* Hf2MnCo [P4/mmm], (110) surface, 8.8 Å film: LDA (remark: doubtful) work function 4.10 eV
* cobalt nickel silicide (Co2NiSi6) [I4/mmm], (100) face, 7.6 Å film: GGA-PBEsol work function 5.08 eV